First-principles data

- orthorhombic TiNbCN (Pmma): GGA-PBEsol formation energy per atom -1.14 eV atom⁻¹
- GaAl3Sb3As (Pm): HSE (remark: doubtful: it includes the strain energy of another functional's geometry) formation energy per atom -0.32 eV atom⁻¹